DFT results

(010)-oriented In<sub>2</sub>CaSr<sub>2</sub>As<sub>4</sub> surface (space group C2/m), 8.5 Å thick film
functional: GGA-PBEsol
γ<sub>surf</sub>: 0.75 J/m²

(11-20)-oriented Cu<sub>2</sub>NiSr surface (space group R3m), 10.3 Å thick film
functional: rVV10
remark: doubtful: it includes the strain energy of another functional's geometry
γ<sub>surf</sub>: 1.13 J/m²

(11-20)-oriented SnPtMg<sub>2</sub> surface (space group P6<sub>3</sub>/mmc), 11.5 Å thick film
functional: r²SCAN
γ<sub>surf</sub>: 0.88 J/m²

BaAg (space group Pnma), (010) surface, 7.3 Å film
functional: DFT-LDA
remark: doubtful: it includes the strain energy of another functional's geometry
γ<sub>surf</sub>: 0.59 J/m²

Hf2ZnC (space group P63/mmc), (10-10) surface, 8.4 Å film
functional: GGA-PBEsol
γ<sub>surf</sub>: 2.16 J/m²

VRh2 (space group Pnma), (100) surface, 10.3 Å film
functional: GGA-PBEsol
γ<sub>surf</sub>: 2.84 J/m²

(001)-oriented Ag<sub>2</sub>SO<sub>3</sub> surface (space group P2<sub>1</sub>/c), 4.7 Å thick film
functional: r²SCAN
γ<sub>surf</sub>: 0.36 J/m²

(10-10)-oriented SnTi<sub>6</sub>Sb<sub>2</sub> surface (space group P-62m), 18.6 Å thick film
functional: PET-OMAD-S (machine-learned potential)
γ<sub>surf</sub>: 1.59 J/m²

(100)-oriented Au<sub>2</sub>Pd<sub>6</sub>Pt surface (space group C2/m), 12.5 Å thick film
functional: EAM (force field)
γ<sub>surf</sub>: 1.64 J/m²

RbK2I3 (space group P-3m1), (11-20) surface, 12.6 Å film
functional: HSE03
remark: doubtful: it includes the strain energy of another functional's geometry
γ<sub>surf</sub>: 0.17 J/m²

(100)-oriented InLaO surface (space group P4/nmm), 8.1 Å thick film
functional: GGA-PBEsol
γ<sub>surf</sub>: 0.72 J/m²

K2MnGeF6 (space group R-3), (10-10) surface, 5.2 Å film
functional: GGA-PBEsol
γ<sub>surf</sub>: 0.22 J/m²